r²SCAN run on orthorhombic Ta18N29 (Amm2) finished: density = 9.91 g/cm³, ΔE vs. competing phases = 52 meV atom⁻¹, atomisation energy per atom = 7.23 eV/atom, electronic DOS g(E_F) = 0.14 per eV per atom
r²SCAN run on monoclinic VTi47Ge47B (Pm) finished: volume = 16 A^3/atom
r²SCAN run on anti-Ruddlesden-Popper Sr4Sb2O finished: formation enthalpy = -1.8 eV/atom
r²SCAN run on SrYSc2GaSiS2 (Pmmn) finished: density = 4.14 g/cm³, atomisation energy per atom = 4.98 eV/atom, electronic DOS g(E_F) = 0.408 per eV per atom
r²SCAN run on orthorhombic W3Al2Li2TeO16 (Cmm2) finished: ε_∞ (r2SCAN) = 4.74
HSE06 run on orthorhombic Sm2O5C (Cmcm) (remark: 4f levels left out) finished: computed bandgap energy = 5.8 eV
r²SCAN run on tetragonal TiGeAs (P4/nmm), O(i) defect finished: binding energy of a single interstitial O atom = 1.21 eV, partial atomic volume of a single added O atom = 14.7 Å^3, difference in total cell magnetic moment (with minus without one interstitial O atom) = 0.00 μ_B
r²SCAN run on orthorhombic Cu2SiO3 (100) (Cmc21) finished: surface formation energy = 0.2 J/m²
HSE06 run on monoclinic AlCuTeS (Cc) finished: volume = 23 A^3/atom
r²SCAN run on skutterudite CoAs3 (Im-3) finished: density = 6.83 g/cm³, ΔE vs. competing phases = -77 meV atom⁻¹, atomisation energy per atom = 3.62 eV/atom [lab value: density 6.82 g/cm³ (skutterudite, 298 K, X-ray density)]
r²SCAN run on Mg3Ti2C (P63/mmc), (0001) surface, slab: large finished: chlorine adsorption energy calculated with the r²SCAN functional = -2.29 eV, E_ads of OH (r2SCAN) = -2.08 eV, difference in adsorption energy (Cl minus OH) at the r2SCAN level = -0.21 eV
r2SCAN+rVV10 run on orthorhombic Ba2O (100) (Ibam) finished: workfunction = 2.5 eV